Computed values

According to rev-vdW-DF2, the band of the bend of OH bonded to Si (the highest in wavenumber of 3 such; one mode per cell) at the reacting site after the step O-H* + SiH3(NiPr2) → O-SiH3* + HNiPr2 on amorphous SiO2 with 4.1 OH per nm² (1.5 nm² cell) (remark: such values missed their lab check in r2SCAN+rVV10; one small patch, and a learned potential made the glass; the product may have lower forms) has a wave number (harmonic) of 1141 cm-1.

According to transition-state theory on rev-vdW-DF2//r²SCAN+rVV10, the reaction F* + MoOCl4 → Cl* + MoOFCl3 on F-terminated amorphous Al2O3 (7.2 F nm⁻²) (1.11 nm² slab cell, gas phase at 10 Pa) (remark: this method missed its lab check on sticking probabilities; a lower path may exist; includes a rearrangement of the surface; one patch of a glass that a learned potential made; the slab has a lower form) has an Arrhenius activation energy at 250 °C, relative to the adsorbed state of 1.06 eV and a lg(k/s⁻¹) for the reaction starting from the adsorbed state, 250 °C of 1.5.

At the B2GP-PLYP-D3(BJ)//ωB97X-D3(BJ) level, the gas-phase dissociative ionization e⁻ + nBuSH → CH2CH2SH + C2H5⁺ + 2 e⁻ (parent molecule: 1-butanethiol) (remark: not checked against measurements) shows a thermochemical onset at 0 K of 11.67 eV.

According to LAK on r²SCAN geometries, an O atom (bonded to 4 In; 2.76 Å from the defect) at an O vacancy (charge 0; the missing O was bonded to 4 In; nearest metals In at 1.6 Å, In at 1.8 Å, In at 2.4 Å, In at 2.5 Å and In at 3.7 Å) in am-In2O3 (remark: such values missed their lab check; a learned potential made the glass) has a ¹⁷O C_Q of 1.63 MHz.